Computed values

DFT-r2SCAN predicts that orthorhombic BaN3V (#63) has a reflectance (450 nm) of 35 %, a reflectance (550 nm) of 42 %, a reflectance (633 nm) of 43 % and a reflectance (650 nm) of 42 %.
DFT-r2SCAN predicts that monoclinic Mg2NiSn2 (#12) has a reflectance (450 nm) of 58 %, a reflectance (550 nm) of 59 %, a reflectance (633 nm) of 56 % and a reflectance (650 nm) of 55 %.
DFT-r2SCAN gives Fe3Pt (R-3m) a reflectance (450 nm) of 52 %, a reflectance (550 nm) of 57 %, a reflectance (633 nm) of 58 % and a reflectance (650 nm) of 58 %.
DFT-r2SCAN predicts that tetragonal AcHHgMg (#129) has a reflectance (450 nm) of 59 %, a reflectance (550 nm) of 50 %, a reflectance (633 nm) of 47 % and a reflectance (650 nm) of 45 %.
DFT-r2SCAN gives BaSrPd2 (Amm2) a reflectance (450 nm) of 42 %, a reflectance (550 nm) of 42 %, a reflectance (633 nm) of 40 % and a reflectance (650 nm) of 42 %.
DFT-r2SCAN gives orthorhombic Co5Ir (#65) a reflectance (450 nm) of 58 %, a reflectance (550 nm) of 65 %, a reflectance (633 nm) of 64 % and a reflectance (650 nm) of 64 %.
DFT-r2SCAN gives tetragonal As3Pt4SbSr2 (#115) a reflectance (450 nm) of 35 %, a reflectance (550 nm) of 46 %, a reflectance (633 nm) of 49 % and a reflectance (650 nm) of 51 %.
DFT-r2SCAN predicts that hexagonal Rh6SiSn3Sr (#187) has a reflectance (450 nm) of 51 %, a reflectance (550 nm) of 54 %, a reflectance (633 nm) of 56 % and a reflectance (650 nm) of 56 %.
DFT-r2SCAN predicts that tetragonal Na2Sr2Zn (#139) has a reflectance (450 nm) of 60 %, a reflectance (550 nm) of 74 %, a reflectance (633 nm) of 78 % and a reflectance (650 nm) of 78 %.
DFT-r2SCAN gives hexagonal Fe6Ge6Zn (#191) a reflectance (450 nm) of 52 %, a reflectance (550 nm) of 55 %, a reflectance (633 nm) of 55 % and a reflectance (650 nm) of 56 %.
DFT-r2SCAN gives tetragonal AuHf2Nb2 (#139) a reflectance (450 nm) of 55 %, a reflectance (550 nm) of 58 %, a reflectance (633 nm) of 57 % and a reflectance (650 nm) of 56 %.
DFT-r2SCAN gives trigonal CaNi2P2Y (#164) a reflectance (450 nm) of 33 %, a reflectance (550 nm) of 50 %, a reflectance (633 nm) of 40 % and a reflectance (650 nm) of 42 %.
DFT-r2SCAN gives Sc5MgCu4 (P4/mmm) a reflectance (450 nm) of 32 %, a reflectance (550 nm) of 49 %, a reflectance (633 nm) of 53 % and a reflectance (650 nm) of 54 %.
DFT-r2SCAN gives orthorhombic B4Ba2Ir5 (#69) a reflectance (450 nm) of 41 %, a reflectance (550 nm) of 47 %, a reflectance (633 nm) of 51 % and a reflectance (650 nm) of 51 %.
DFT-r2SCAN predicts that orthorhombic Cu2LaPd10 (#69) has a reflectance (450 nm) of 52 %, a reflectance (550 nm) of 55 %, a reflectance (633 nm) of 57 % and a reflectance (650 nm) of 58 %.
DFT-r2SCAN predicts that tetragonal Ba2Ga4In3Sn (#115) has a reflectance (450 nm) of 63 %, a reflectance (550 nm) of 60 %, a reflectance (633 nm) of 58 % and a reflectance (650 nm) of 58 %.